{"formula": "monoclinic SnGeO4", "sg": "P2/c", "case": "-2% biaxial strain in the (001) plane", "xc": "DFT (PBE)", "a [Å]": 4.526, "unit cell dimension b [Å]": 5.490, "c-axis length [Å]": 5.143, "calculated density [g/cm3]": 6.644, "average nearest-neighbor distance ⟨dNN⟩ [Å]": 1.918, "minimum first-shell distance around Ge [Å]": 1.864}
{"formula": "rhombohedral Pb2SSe", "sg": "R-3m", "xc": "DFT (PBEsol)", "a [Å]": 4.244, "c-axis length [Å]": 20.79, "calculated density [g/cm3]": 8.073, "average nearest-neighbor distance ⟨dNN⟩ [Å]": 2.982, "minimum first-shell distance around Se [Å]": 3.041, "longest Se bond length in the first coordination shell [Å]": 3.041}
{"formula": "HfZr4TiN6", "sg": "Cm", "case": "-2.4% biaxial strain in the (100) plane", "xc": "DFT (PBE)", "a [Å]": 12.37, "unit cell dimension b [Å]": 3.078, "c-axis length [Å]": 7.515, "calculated density [g/cm3]": 8.220, "average nearest-neighbor distance ⟨dNN⟩ [Å]": 2.200, "minimum first-shell distance around Zr [Å]": 2.205}
{"formula": "monoclinic WRu3O8", "sg": "C2/m", "case": "-3% biaxial strain in the (010) plane", "xc": "DFT (PBEsol)", "a [Å]": 9.196, "unit cell dimension b [Å]": 5.997, "c-axis length [Å]": 4.596, "calculated density [g/cm3]": 8.059, "average nearest-neighbor distance ⟨dNN⟩ [Å]": 1.945, "minimum first-shell distance around O [Å]": 1.939}
{"formula": "Hf2ZrVSi4", "sg": "Pmmm", "case": "at 12 GPa", "xc": "DFT (r2SCAN)", "a [Å]": 3.686, "unit cell dimension b [Å]": 4.386, "c-axis length [Å]": 7.506, "calculated density [g/cm3]": 8.367, "average nearest-neighbor distance ⟨dNN⟩ [Å]": 2.612, "mean V-site bond distance (CN = 12) [Å]": 2.769}
{"formula": "monoclinic PdPtGeSi", "sg": "Pm", "xc": "DFT (PBE)", "a [Å]": 5.718, "unit cell dimension b [Å]": 3.639, "c-axis length [Å]": 6.152, "calculated density [g/cm3]": 10.44, "average nearest-neighbor distance ⟨dNN⟩ [Å]": 2.462, "conventional unit-cell parameter β [degrees]": 90.49}
{"formula": "Pb3ZrTi2O9", "sg": "Pmm2", "case": "+1.6% biaxial strain in the (001) plane", "xc": "DFT (PBE)", "a [Å]": 4.010, "unit cell dimension b [Å]": 11.94, "calculated density [g/cm3]": 7.423, "average nearest-neighbor distance ⟨dNN⟩ [Å]": 2.029, "minimum first-shell distance around O [Å]": 1.745, "longest O bond length in the first coordination shell [Å]": 2.144}
{"formula": "tetragonal Ga4PAs3", "sg": "I-42m", "xc": "DFT (PBE)", "a [Å]": 5.685, "c-axis length [Å]": 11.37, "calculated density [g/cm3]": 4.832, "average nearest-neighbor distance ⟨dNN⟩ [Å]": 2.432}
{"formula": "hexagonal K3VGe2O7", "sg": "P63/mmc", "xc": "PBE+U", "a [Å]": 5.758, "c-axis length [Å]": 14.31}
{"formula": "orthorhombic WVO4", "sg": "Cmmm", "case": "+2.4% uniaxial strain along [100]", "xc": "DFT (PBE)", "a [Å]": 6.804, "unit cell dimension b [Å]": 6.857, "c-axis length [Å]": 2.834, "calculated density [g/cm3]": 7.505, "average nearest-neighbor distance ⟨dNN⟩ [Å]": 1.977, "minimum first-shell distance around V [Å]": 1.986}
{"formula": "BiInTa2Se8", "sg": "P2", "case": "at 1 GPa", "xc": "PBE+D3(BJ)", "a [Å]": 5.765, "unit cell dimension b [Å]": 7.818, "c-axis length [Å]": 6.418, "calculated density [g/cm3]": 7.564, "average nearest-neighbor distance ⟨dNN⟩ [Å]": 2.614, "minimum first-shell distance around Bi [Å]": 2.831}
{"formula": "monoclinic Ge3Si3N8", "sg": "Cc", "case": "-0.5% biaxial strain in the (100) plane", "xc": "DFT (PBEsol)", "a [Å]": 8.054, "unit cell dimension b [Å]": 13.76, "c-axis length [Å]": 5.747, "calculated density [g/cm3]": 4.318, "average nearest-neighbor distance ⟨dNN⟩ [Å]": 1.765, "minimum first-shell distance around N [Å]": 1.734}
{"formula": "NbWTe4", "sg": "P-6m2", "case": "-1% biaxial strain in the (0001) plane", "xc": "rev-vdW-DF2", "a [Å]": 3.565, "c-axis length [Å]": 14.00, "calculated density [g/cm3]": 8.485, "average nearest-neighbor distance ⟨dNN⟩ [Å]": 2.765, "minimum first-shell distance around W [Å]": 2.742, "longest W bond length in the first coordination shell [Å]": 2.742}
{"formula": "rhombohedral BiAlO3", "case": "at 2.5 GPa", "xc": "DFT (PBEsol)", "a [Å]": 5.350, "c-axis length [Å]": 13.19, "calculated density [g/cm3]": 8.656, "average nearest-neighbor distance ⟨dNN⟩ [Å]": 1.972, "minimum first-shell distance around Al [Å]": 1.880, "longest Al bond length in the first coordination shell [Å]": 1.955, "measured": "BiAlO3 (perovskite, R3c) at ambient pressure: density 8.201 g/cm³ (from unit-cell volume); BiAlO3 (trigonal, R3c) at ambient pressure: a = 5.375, c = 13.393 Å"}
{"formula": "monoclinic Ir7Ni", "sg": "C2/m", "case": "+2.4% biaxial strain in the (100) plane", "xc": "DFT (PBEsol)", "a [Å]": 9.234, "unit cell dimension b [Å]": 5.505, "c-axis length [Å]": 4.757, "calculated density [g/cm3]": 20.55, "average nearest-neighbor distance ⟨dNN⟩ [Å]": 2.681, "minimum first-shell distance around Ir [Å]": 2.677}
{"formula": "NbN", "sg": "P63mc", "xc": "DFT (r2SCAN)", "a [Å]": 3.175, "c-axis length [Å]": 6.011, "calculated density [g/cm3]": 6.766, "average nearest-neighbor distance ⟨dNN⟩ [Å]": 1.972, "measured": "NbN (cubic, Fm-3m): density 8.47 g/cm³ (298 K)"}